DFT results

Ag3FeCl6 (space group P2_1/c)
functional: r²SCAN+rVV10
density: 4.68 g/cm³
energy above competing phases: 2 meV/atom
cohesive energy: 3.09 eV/atom

B4O5S (space group C2)
functional: GGA-PBE
density: 0.85 g/cm³
energy above competing phases: -5 meV/atom
cohesive energy: 6.43 eV/atom